Computed values

optB88-vdW run on W₂STe₂Se in Cm finished: energy relative to the composition-weighted average of W₂STe₃ and W₂SSe₃ in their P3m1 forms = 7.222 meV per atom